{"formula": "Zr5Ga2Sb", "sg": "Fmmm", "case": "neutral Ga interstitial, 32-atom cell, from the pure elements", "xc": "MACE-MPA-0 (machine-learned potential)", "E_form [eV]": 1.49}